With RPBE//rev-vdW-DF2, we obtain for CHCHCH adsorbed on Ni/Si-terminated NiSi(111) precovered with 13.0 Si per nm² (1.16 nm² cell) (remark: the same calculation in rev-vdW-DF2 missed its lab check on clean surfaces) a formation energy w.r.t. CH4(g) + H2(g) of 3.70 eV and a shift in adsorption energy vs. the clean surface (positive if weaker) of 0.35 eV.
With DFT-r2SCAN, we obtain for wurtzite AlN with Li on 16.7% of the cation sites and Ta on 16.7% of the cation sites (stress-free, one quasi-random Al32Li8Ta8N48 cell, single domain) (remark: the same calculation in r2SCAN+rVV10 missed its lab check; functionals disagree widely) a d33,f of a substrate-clamped film along the c axis of 19.15 pm/V.